Calculated properties

1. Na₄Si₃Ge (No. 25), (010) plane strained biaxially by -0.5%: DFT (r2SCAN) longest Na–neighbour distance in the first coordination sphere 3.803 Å, lattice strain perpendicular to the (010) planes 0.330 %
2. Na₃CrH₆ (No. 12), (001) plane strained biaxially by -1%: hybrid DFT (HSE06) longest Na–neighbour distance in the first coordination sphere 2.436 Å, lattice strain perpendicular to the (001) planes 0.697 %
3. LaNa2BiS4 (P-1): DFT (r2SCAN) longest Na–neighbour distance in the first coordination sphere 3.012 Å